| Crystal | Space group | Case | Functional | Remark | Result |
|---|---|---|---|---|---|
| surface-bound CH3C(O)CHC(CH2)O on aluminum-terminated NiAl(100) | - | - | RPBE//rev-vdW-DF2 | the same calculation in rev-vdW-DF2 missed its lab check | formation energy taking CH4(g), H2O(g) and H2(g) as reference states 3.78 eV |
| shorted capacitor of wurtzite Al0.67Sc0.33N (0001) on Pt(111) and under Hf-ended HfN(111) | - | 8 cation planes thick, ordered alloy with zigzag chains of the rarer cation, fcc Pt and rock-salt HfN strained to fit the film, abrupt single-domain model, polarized away from the top interface | LDA on r²SCAN+rVV10 geometries | not checked against measurements | through-thickness electric field in the film (positive along P, negative against it) 6.9 MV/cm |
| zinc-blende GaP | F-43m, #216 | vacancy-cadmium pair (VGa–CdGa), most favourable atomic arrangement for each defect charge | DD-r²SCAN | the pair may not be bound; not checked against measurements | charge-state transition level (3-/4-) referenced to the VBM 1.76 eV; pressure coefficient of ε(-3/-4) − EV 15 meV/GPa; shift per unit pressure of the (-3/-4) trap depth measured from the conduction band edge, EC − ET -33 meV/GPa |
| monoclinic HfO2 | - | oxygen-niobium pair (O_i–Nb_Hf), charge 0, spin 1/2, about C1 symmetry, nucleus: O with 3 Hf at 2.05 to 2.10 Å, 4.4 Å from the atom with the most spin | DD-PBE0 on HSE06 geometries | this charge is never the stable one; the sign means little, as η is near 1 | nuclear quadrupole coupling constant of ¹⁷O -0.84 MHz |
| amorphous In-Ga-Zn oxide (In:Ga:Zn = 2:1:3) | - | O atom (bonded to 3 In and 1 Zn; 3.41 Å from the defect) at interstitial H (charge -1; as a hydroxyl; nearest metals In at 2.3 Å, In at 2.5 Å, Zn at 2.5 Å, Zn at 2.6 Å and Zn at 2.7 Å) | LAK on r²SCAN geometries | such values missed their lab check; a learned potential made the glass; metals trap two of the electrons, and in HSE06 such forms are almost never as stable as charge +1 | ¹⁷O C_Q -1.82 MHz |
| protolytic elimination of HF from GaF3 + HBr to form GaBrF2 in the gas phase | - | - | ωB97M-V//ωB97X-D3(BJ) | - | enthalpy change from reactants to products at 298 K -44.5 kJ mol⁻¹; Gibbs free energy change for the reaction at 100 °C and 1 bar -46.8 kJ mol⁻¹; Gibbs free energy change for the reaction at 200 °C and 1 bar -47.4 kJ mol⁻¹; Gibbs free energy change for the reaction at 300 °C and 1 bar -48.0 kJ mol⁻¹; Gibbs free energy change for the reaction at 400 °C and 1 bar -48.6 kJ mol⁻¹ |
| mixed OH/H2O-terminated AlN(0001), 3:1 OH:H2O over the top Al atoms | - | recoil ejection of Al(OH) from the surface, 12.62 eV center-of-mass recoil of Al(OH) along the outward normal, with its Al atom 2.28 Å below the highest atom and 3 Al-N bonds to the substrate, cell area 1.00 nm², T = 0 K, one trajectory | r²SCAN molecular dynamics | may be off, as the trajectory didn't conserve energy well | surface-normal KE of Al(OH) at 7.32 fs 11.04 eV; surface-normal KE of Al(OH) at 15.16 fs 7.86 eV; surface-normal KE of Al(OH) at 24.03 fs 4.82 eV; surface-normal KE of Al(OH) at 37.53 fs 2.08 eV; surface-normal KE of Al(OH) at 58.53 fs 1.00 eV; surface-normal KE of Al(OH) at 87.03 fs 0.55 eV |
| protolytic elimination of HF from Nb(NH2)3F2 + NH3 to form Nb(NH2)4F in the gas phase | - | - | ωB97X-D3(BJ) | - | d(Nb–N) of the new bond in the first product 1.99 Å; Mayer bond order of the first product's new niobium–nitrogen bond 1.09; first product's Hirshfeld charge on niobium 0.91 e; newly formed H–F bond distance in product 2 0.93 Å; H-F Mayer BO (bond formed, product 2) 0.97 |
| decomposition of CH3CH2CH2C* into CH3CH2CHC* and H* over Si/Ti-terminated TiSi2(131) in the C54 phase (lattice constants ordered a < b < c) | - | - | rev-vdW-DF2 | not checked against measurements | reaction energy with each species adsorbed separately 0.14 eV |
| reaction Rh(MeCp)(chd)* + O* → Rh(cyclo[C(CH2)CHCHCHCH])(chd)* + OH* on Rh(211) precovered with 7.9 O per nm² | - | 1.78 nm² cell, chd: 1,3-cyclohexadiene | RPBE//rev-vdW-DF2 | the layer rearranges into a higher form than its reference, and a lower one may exist; it binds differently on the clean surface; the clean surface's cell may differ in width | transition-state energy relative to that on the clean surface, both referenced to the gas phase 2.77 eV |
| amorphous 5:1:6 indium-gallium-zinc oxide | - | O atom (bonded to 1 In and 3 Zn; to 2 In and 2 Zn without the defect; 2.31 Å from the defect) at an O vacancy holding two H (charge +2; as one H on metal and a hydroxyl; the missing O was bonded to 4 Zn; nearest metals Zn at 1.9 Å, Zn at 1.9 Å, Zn at 2.0 Å, Zn at 2.0 Å and Ga at 3.6 Å) | LAK on r²SCAN geometries | such values missed their lab check; a learned potential made the glass | ¹⁷O C_Q -2.12 MHz |
| amorphous In-Zn-O with In:Zn = 1:1 | - | O atom (bonded to 2 In and 2 Zn; 2.58 Å from the defect) at an O vacancy (charge +2; the missing O was bonded to 3 In and 1 Zn; nearest metals In at 2.0 Å, Zn at 2.2 Å, In at 2.4 Å, In at 2.5 Å and In at 3.5 Å) | DFT-r2SCAN | such values missed their lab check; a learned potential made the glass | ¹⁷O C_Q 2.65 MHz; asymmetry parameter of the nuclear quadrupole interaction 0.44 |